Computed values

MgSnS3 (#148)
functional: rev-vdW-DF2
electron effective mass: 0.15 m0

C2H8N6NiS2 (#14), P = 2 GPa
functional: r2SCAN+rVV10
remark: doubtful: the result may have an error that comes from the set-up or the analysis
electron effective mass: 3.01 m0

LiZrPtGa (#216)
functional: rSCAN
electron effective mass: 1.72 m0

Cu2HgSiSeS2Te (#8)
functional: hybrid DFT (HSE06)
electron effective mass: 0.17 m0

LuGaB2O6 (#148)
functional: DFT-PBEsol
electron effective mass: 0.58 m0

Cu3NbS4 (#215), with the lattice vectors of Cu3VS4
functional: DFT-PBEsol
electron effective mass: 1.18 m0

lithium niobate-type ZnGeO3, P = 3 GPa
functional: hybrid DFT (HSE06)
electron effective mass: 0.27 m0

SeS (P1), at 3 GPa
functional: DFT (LDA)
electron effective mass: 0.83 m0

Na2LiSbS4 (#82), with the lattice vectors of Na2LiSbSe4
functional: hybrid DFT (HSE06)
remark: doubtful
electron effective mass: 0.43 m0

Hf2RuNiBi2 (#122)
functional: DFT-PBEsol
electron effective mass: 0.58 m0

RbIn2TlSe4 (#187)
functional: rMS-RPBEl
electron effective mass: 0.33 m0

CuMn2InS4 (#121), with the lattice vectors of CuMn2InSe4
functional: DFT (LDA)
electron effective mass: 0.20 m0

Lu2MoWN6 (R3)
functional: optB88-vdW
electron effective mass: 0.58 m0

LaY4LuO9 (#8)
functional: DFT-PBEsol
electron effective mass: 1.05 m0

CH7P7O4 (#7), P = 4.5 GPa
functional: HSE06+D3(BJ)
remark: doubtful
electron effective mass: 1.60 m0

C10H10Fe (P21/c)
functional: r2SCAN+D3(BJ)
remark: doubtful
electron effective mass: 3.21 m0

MgCd2SSe2 (#8)
functional: optB86b-vdW
electron effective mass: 0.13 m0

cinnabar-type HgSe (#154), sheared by +3.6% between the [11-20] and [1-100] axes
functional: rev-vdW-DF2
electron effective mass: 1.23 m0
experiment: unstrained HgSe (F-43m): electron mass 0.03 m_e (density-of-states)

GeZrO3 (R3m)
functional: rSCAN
remark: doubtful
electron effective mass: 1.08 m0

Mg8SeTe7 (Fmm2)
functional: hybrid DFT (HSE06)
electron effective mass: 0.20 m0

Cu2CdGeTe4 (#82)
functional: hybrid DFT (HSE06)
electron effective mass: 0.23 m0

Li5AgO4 (C2/m)
functional: PBEsol+D3
electron effective mass: 0.95 m0

Sr2ScAuO6 (#225), P = 9 GPa
functional: mTASK
remark: doubtful
electron effective mass: 0.44 m0

C4H5NO4S (#2), under biaxial strain of +2% in the (100) plane
functional: r2SCAN+D3(BJ)
remark: doubtful
electron effective mass: 2.66 m0

wurtzite CdSe (P63mc)
functional: TPSS
electron effective mass: 0.08 m0
experiment: electron mass 0.13 m_e (mean value)

Ba2SbBr (#166)
functional: DFT (LDA)
electron effective mass: 0.42 m0

Bi2InS4I (#12)
functional: DFT-PBEsol
electron effective mass: 0.35 m0

C12H24N2Se2 (#2)
functional: TASK
electron effective mass: 3.39 m0

Ga5Al3TeSe7 (P3m1)
functional: SCAN
electron effective mass: 0.54 m0

CdHgS2 (Pna21), -0.75% biaxial strain in the (001) plane
functional: DFT (r2SCAN)
electron effective mass: 0.09 m0

ZnO (P3m1), +1.2% uniaxial strain along [11-20]
functional: DFT-PBEsol
electron effective mass: 0.12 m0
experiment: unstrained ZnO (hexagonal, P63mc): electron mass 0.27 m_e (300 K)

BaCaTi2O6 (#38), under biaxial strain of +3% in the (010) plane
functional: DFT-PBEsol
electron effective mass: 0.84 m0